1. AgF<sub>4</sub>La (space group P4/mmm, #123), (101) slab, slab thickness = 9.9 Å: vdW-DF-cx conduction band minimum below the vacuum level 3.22 eV